{"formula": "amorphous SiO2 with 4.1 OH per nm²", "case": "band of the symmetric Si-O stretch of O bonded to C and Si (mixed with the Si-C stretch of CH2 bonded to C and Si; one mode per cell) at the reacting site after the step O-H* + Si(nPr)(OMe)3 → O-Si(nPr)(OMe)2* + MeOH, 1.5 nm² cell", "xc": "r²SCAN+rVV10", "remark": "such values missed their lab check in r2SCAN+rVV10; one small patch, and a learned potential made the glass; the product may have lower forms", "harmonic frequency [cm-1]": 803, "harmonic frequency of the deuterated isotopologue (D replacing H) [cm-1]": 739}